{"compound": "ordered In0.8Al0.2As", "space_group": "#82", "method": "GGA-PBE", "computed band-gap energy [eV]": 0.00}
{"compound": "Mo3SSe3Te2", "space_group": "#8", "system": "ultrathin sheet, layer count 2", "method": "HSE06@PBE", "computed band-gap energy [eV]": 1.56}
{"compound": "Hf3Ge4Si2", "space_group": "C222", "method": "LDA (VWN)", "computed band-gap energy [eV]": 0.00}
{"compound": "SnTaS2Se2", "space_group": "#10", "system": "ultrathin sheet, layer count 2", "method": "PBE+D3(BJ)", "computed band-gap energy [eV]": 0.00}
{"compound": "AlIn3S6", "space_group": "R3", "method": "HSE06@PBE", "computed band-gap energy [eV]": 1.94}
{"compound": "quartz-type GeO2", "method": "HSE06@PBE", "computed band-gap energy [eV]": 5.52, "experiment": "band gap 6.6 eV (hexagonal, quartz type)"}
{"compound": "MoVC", "space_group": "#119", "system": "(100) surface plane, 6.2 Å thick layer", "method": "r²SCAN", "computed band-gap energy [eV]": 0.00, "experiment": "bulk MoVC (hexagonal): band gap 0 eV (a metal, no gap)"}
{"compound": "Al2Ga2P3Cl3", "system": "(100) slab, approximately 10 Å thick, indexed in the ordered unit cell, with N on the outermost P sites", "method": "GGA-PBE", "computed band-gap energy [eV]": 2.20}
{"compound": "wurtzite ZnS", "space_group": "P63mc", "system": "(10-10) surface, 13.1 Å film", "method": "GGA-PBE", "computed band-gap energy [eV]": 2.32, "experiment": "bulk ZnS (2H, P63mc): band gap 3.91 eV (2 K, gap at Gamma)"}
{"compound": "LiGeTaO5", "space_group": "#62", "method": "GGA-PBE", "computed band-gap energy [eV]": 3.90}
{"compound": "Al2GaCa3Sb", "space_group": "#44", "system": "(100) surface plane, 6.5 Å thick layer", "method": "GGA-PBE", "computed band-gap energy [eV]": 0.00}
{"compound": "CdGeBr2Cl4", "system": "ultrathin sheet", "method": "HSEsol", "computed band-gap energy [eV]": 3.46}
{"compound": "GaSrGe", "space_group": "#187", "method": "r²SCAN", "computed band-gap energy [eV]": 0.00}
{"compound": "FePt4Co2Ni", "space_group": "P-4m2", "method": "DFT-LDA", "computed band-gap energy [eV]": 0.00}
{"compound": "ordered GaTe0.5S0.5", "system": "ultrathin sheet", "method": "r²SCAN", "computed band-gap energy [eV]": 1.37}
{"compound": "HgCaF4", "space_group": "#65", "system": "(100) surface plane, 10.9 Å thick layer", "method": "HSE06@PBE", "computed band-gap energy [eV]": 3.86}